r2SCAN meta-GGA predicts that a neutral Pd-on-Au antisite in Pd2AuAg2In2 in C2/m (28-atom cell) has an average nearest-neighbor outward relaxation at the defect site of -0.028 angstrom and a largest displacement of a host atom of 0.069 angstrom.
r2SCAN meta-GGA gives a neutral Sn-on-Ag antisite (10-fold site) in Ag12In6Sn in R-3 (38-atom cell) an average nearest-neighbor outward relaxation at the defect site of 0.077 angstrom and a largest displacement of a host atom of 0.198 angstrom.